{"compound": "a-HfO2 functionalized with OH at 6.7 groups/nm²", "system": "Al atom (bonded to 3 N, and to O of the surface) of intact adsorbed Al(NMe2)3, coverage 0.84 per nm²", "method": "r²SCAN ΔSCF on r²SCAN+rVV10 geometries", "remark": "its lab check passed, but had no case like this; one small patch, and a learned potential made the glass; its calibration, in a metal, may not carry over; at best metastable, as a reacted form is lower", "E_B(Al 2p3/2) (adsorbate-free surface E_vac = 0, calibrated to one experimental line) [eV]": 78.11}
{"compound": "bare Al(111) slab", "system": "surface Al atom (bonded to 9 Al, and to Cu of the adsorbate; 0.1 Å below the adsorbate-free surface's top heavy atom; one of 3 alike) beside the adsorbed product of the step Cu(acac)2 → Cu(acac)* + acac*, coverage 0.91 per nm²", "method": "r²SCAN ΔSCF on r²SCAN+rVV10 geometries", "remark": "its lab check passed, but had no case like this; the product may have lower forms", "Al 2p3/2 BE (vs. E_F, one-point calibration to experiment) [eV]": 72.43, "binding energy offset of the aluminum 2p3/2 photoemission peak from the substrate's own peak [eV]": -0.22, "initial-state contribution to the Al 2p3/2 core-level shift relative to the substrate peak [eV]": -0.19, "relaxation contribution to the Al 2p3/2 chemical shift with respect to the substrate peak [eV]": -0.03}
{"compound": "amorphous Al2O3 surface at a coverage of 7.2 F atoms per nm²", "system": "surface Al atom (bonded to F and 3 O; 1.6 Å below the adsorbate-free surface's top heavy atom) beside intact adsorbed AlMe2(OiPr), coverage 0.90 per nm²", "method": "PBEsol ΔSCF on r²SCAN+rVV10 geometries", "remark": "its lab check passed, but had no case like this; one small patch, and a learned potential made the glass; the surface is metastable, as it has a lower form; its calibration, in a metal, may not carry over; a bond of the surface opens", "E_B(Al 2p3/2) (adsorbate-free surface E_vac = 0, calibrated to one experimental line) [eV]": 80.81}